Compound	Case	Theory	Remark	rms EPR linewidth ΔB$_{rms}$ (whole pattern, In, Ga and H hyperfine structure) [mT]	Overall ESR hyperfine broadening from In, Ga and H nuclei (standard deviation σ, single dominant nucleus excluded) [mT]	Participation ratio P of the spin distribution (~170-atom cell, whole cell = 1)
melt-quenched amorphous InGaZnO$_4$ (quench rate 3 K/ps)	O vacancy (charge +1; the missing O was bonded to 1 In, 1 Ga and 1 Zn; nearest metals Ga at 1.9 Å, In at 2.1 Å, Zn at 2.2 Å, Ga at 3.6 Å and Ga at 3.7 Å)	HSE06 on r2SCAN geometries	not checked against measurements; a learned potential made the glass; this form is never the stable one in HSE06	105.0	31.6	0.029